We ran DFT (PBE) on ordered AlP0.6As0.4 (R3m, No. 160) and found that its direction-averaged hole mass mh (harmonic mean) is 0.296 m0.
We ran vdW-DF2 on ordered Mg1.5Cd0.5Sn0.5Si0.5O4 (R3m, No. 160) (remark: doubtful) and found that its direction-averaged hole mass mh (harmonic mean) is 1.545 m0.